First-principles data

When Heusler AlCo2Ti (Fm-3m) is calculated with r²SCAN, the cell volume per atom is 12.2 Å³/atom.

We ran HSEsol+SOC on Ga2Al4N5P (P3m1) (+1.5% biaxial strain in the (11-20) plane) and found that its cell volume per atom is 12.1 Å³/atom.